Simulation summary

| crystal | case | method | remark | log10 of the equilibrium fractional coverage by the intact molecule at 250 °C, ignoring reactions |
|---|---|---|---|---|
| a-SiO2 with a surface OH coverage of 4.1 per nm² | hydridodimethylaluminium adsorbed on a full inhibitor layer of (dimethylamino)trimethylsilane (bound by SiMe3(NMe2) + H* → SiC3H9* + C2H7N; 2.8 per nm²), less one molecule per cell,, in-plane cell area 1.45 nm², pressure of the gas 10 Pa | transition-state theory on ωB97M-V//r2SCAN+rVV10 | not checked against measurements; one patch of a glass that a learned potential made; the slab has a lower form; with estimated vibrations | -5.5 |
| Cu(111) (clean surface) | (cyclopentadienyl)tris(dimethylamido)hafnium adsorbed on a full inhibitor layer of thiophene (bound by thiophene → C4H3S* + ½ H2; 4.7 per nm²), in-plane cell area 1.48 nm², pressure of the gas 10 Pa | transition-state theory on r2SCAN+rVV10 | not checked against measurements; with estimated vibrations | -9.4 |